First-principles data

formula & symmetry & method & remark & energy relative to the Amm2 order with 100% unlike pairs [meV/atom] \\
\hline
V2CrRh5 & Cm & r2SCAN+rVV10 & doubtful & 47.76 \\